Task: estimate the HSE06+D3 result for monoclinic SnH<sub>4</sub> [No. 15].
Answer: lowest optical phonon frequency at Γ (imaginary shown as negative) 22.87 cm^-1

Q: What does r2SCAN+rVV10 give for orthorhombic TiTaPtAl<sub>5</sub> [No. 25]?
A: The mean atomic volume is 15.5 Å3/atom.

Q: What does r²SCAN give for triclinic CaZrPbO<sub>5</sub> [No. 2] (+1.2% axial strain in the [100] direction)?
A: The total (electronic + ionic) dielectric constant is 33.8.

Task: estimate the PBEsol+DMFT result for orthorhombic TiTaWMo [No. 35].
Answer: largest long-lived d-shell local moment in the paramagnetic state 0.208 μB, max. instantaneous d moment 1.749 μB and effective mass enhancement 1.104

Task: estimate the DD-RSH-CAM+SOC result for monoclinic Cs<sub>2</sub>TiCl<sub>4</sub>Br<sub>2</sub> [No. 12] (lattice fixed to that of Cs<sub>2</sub>HfCl<sub>4</sub>Br<sub>2</sub>).
Answer: theoretical electronic band gap 4.93 eV

Q: What does HSE give for tetragonal Ca<sub>2</sub>PtN<sub>2</sub> [No. 139]?
A: The theoretical electronic band gap is 0.00 eV.

Q: What does r²SCAN give for Cu2CdSnS2Se2 [Fmm2] (remark: without LO-TO splitting)?
A: The maximum zone-center phonon frequency (no LO-TO splitting) is 315 cm^-1.

Q: What does GGA-PBEsol give for orthorhombic InBr [No. 63]?
A: The highest phonon frequency at q = 0 for the cell used in the calculation is 99.69 cm^-1.

Task: estimate the rVV10 result for monoclinic Fe<sub>6</sub>Co<sub>4</sub>MnNi [No. 12].
Answer: density of states within about 0.4 eV of the Fermi energy 1.042 states/eV per atom, near-E<sub>F</sub> spin polarization -29.01 % and maximum local spin moment 2.618 μB

Task: estimate the PET-MAD-S 1.6 (machine-learned potential) result for LiAsF6 [C2/m].
Answer: E<sub>f</sub> -2.59 eV/atom

Q: What does r²SCAN give for monoclinic BeCd<sub>3</sub>Te<sub>4</sub> [No. 8]?
A: The density is 5.586 g/cm3, the mean NN distance is 2.653 angstrom, the cell parameter a is 16.59 angstrom, the cell length b is 4.449 angstrom, the c-axis lattice parameter is 7.757 angstrom and the interaxial angle β in the conventional cell is 117.2 deg.

Task: estimate the LDA result for rhombohedral Ge<sub>3</sub>Sb<sub>2</sub>Se<sub>2</sub>Te<sub>4</sub> [No. 160].
Answer: mean atomic volume 26.5 Å3/atom